When the gas-phase reaction SiH3(NMe2) + H2O → SiH3(OH) + HNMe2 is calculated with transition-state theory on ωB97M(2)//PBE0-D3(BJ) (remark: not checked against measurements; the barrier from the reactants' complex may be much higher), the log10(k′/s⁻¹), with k′ the pseudo-first-order rate constant at 100 Pa co-reactant and 200 °C is -5.4, the log10(k′/s⁻¹), with k′ the pseudo-first-order rate constant at 100 Pa co-reactant and 300 °C is -4.1 and the log10(k′/s⁻¹), with k′ the pseudo-first-order rate constant at 100 Pa co-reactant and 400 °C is -3.2.